Calculated properties

Task: estimate the optB88-vdW result for Sn substituting for Si in MnP-type PdSi in Pnma (1 in 16).
Answer: mean density of states in a window of roughly ±0.4 eV centred on EF 0.281 states/eV per atom

Q: What does r²SCAN give for CuHg₂GaS₄ in I4̄2m?
A: The cell volume per atom is 22.1 Å^3/atom.

Task: estimate the PET-OMAD-S (machine-learned potential) result for a Ru atom occupying a Hf lattice site in 1T-hafnium ditelluride in P3̄m1 (1-in-9 replacement) (remark: doubtful: it includes the strain energy of another functional's geometry).
Answer: substitution energy 2.57 eV

Task: estimate the HSE06 result for a two-dimensional crystal of Li₂ReBr₆ in P3̄1m (1 layer thick) (remark: not the ground state).
Answer: VBM depth below vacuum 7.45 eV

Q: What does HSE06 give for Li substituting for Ag (site 1 of 3) in Ag2Cu in P-3m1 (1 in 24)?
A: The substitution energy is -0.56 eV.

Q: What does HSE06 give for the (100) surface of Ag3AsSe4 in Pmn21 (11.9 Å film)?
A: The calculated energy gap is 1.47 eV.

Task: estimate the r²SCAN result for NiPt₃Si₄ in Pm.
Answer: density ρ 10.98 g cm⁻³, average nearest-neighbour interatomic distance 2.370 angstrom, unit-cell edge length a 5.460 angstrom, b 3.548 angstrom, unit-cell parameter c 5.906 angstrom and conventional-cell β 90.20 degrees

Q: What does PBEsol give for a Cu atom occupying an Au lattice site in LaYAuZn in F4̄3m (1-in-8 replacement)?
A: The mean density of states in a window of roughly ±0.4 eV centred on EF is 0.942 states/eV per atom.

Q: What does rigid-ion Morse (force field) give for cubic calcium metasilicate perovskite in Pm3̄m?
A: The bulk modulus B0 is 235 GPa.
In experiments on CaSiO3 (Pm-3m), the bulk modulus is 246 GPa (perovskite, third-order Birch-Murnaghan fit, X-ray diffraction compression).

Task: estimate the HSE06 result for the (001) surface plane of BaZnCl₄ in Pbcn (10.2 Å slab).
Answer: VBM depth below vacuum 8.73 eV

Q: What does r2SCAN+SOC give for the (100) surface of Pt8Sb in I4/mmm (8.4 Å film) (remark: doubtful: it includes the strain energy of another functional's geometry)?
A: The surface energy is 1.88 J/m2.

Task: estimate the HSE12s result for a neutral Zn-on-Pt antisite defect in Pt₂Cu₅Zn in Pbam (supercell of 32 atoms).
Answer: mean density of states in a window of roughly ±0.4 eV centred on EF 0.179 states/eV per atom